When Au8SnSb2 (P-1) is calculated with r2SCAN, the states at the Fermi level is 0.36 per eV per atom.